Simulation summary

- TiV (P4/nmm): r2SCAN+D3(BJ) formation energy 0.05 eV/atom
- Ge2 Mg4 Pd1 Pt1 (P-6m2, hexagonal): DFT (LDA) (remark: doubtful: it includes the strain energy of another functional's geometry) formation energy -0.55 eV/atom
- As1 Ga4 P2 Sb1 (Pm, monoclinic): DFT-r2SCAN formation energy -0.38 eV/atom
- Al3 Pd1 Rh2 Zr3 (P-62m, hexagonal): DFT-PBEsol formation energy -0.85 eV/atom